vdW-DF gives RbK2Mn2F7 (space group I4/mmm) ((001) in-plane biaxial strain of +1.5%, no out-of-plane cell relaxation) (remark: not the ground state) a highest spin magnetic moment among all atomic sites of 4.636 μ_B. PBEsol gives LaTiO3 (space group P3m1) (on the lattice of LaScO3) (remark: doubtful) a highest spin magnetic moment among all atomic sites of 0.634 μ_B. When unstrained LaTiO3 (orthorhombic, Pnma) is measured, the ordered moment is 0.46 μB (for Ti). HSE06 gives HfTi2VO8 (space group P2) a highest spin magnetic moment among all atomic sites of 0.769 μ_B. PBE+U gives SrFe3O4 (space group R-3c) a highest spin magnetic moment among all atomic sites of 3.740 μ_B.